DFT results

When GaBaLiSb2 [I-4m2] is calculated with PBEsol, the bulk modulus K is 40 GPa.

When Cd6SeS5 [P-62m] is calculated with TASK (remark: doubtful), the harmonic mean of the directional hole effective masses is 0.520 m₀.

We ran r²SCAN on GaCuNiPd [I-4m2] and found that its volume per atom is 13 Å³ per atom.

When InSn2N [R3m] is calculated with MACE-MPA-0 (machine-learned potential), the volume per atom is 22 Å³ per atom.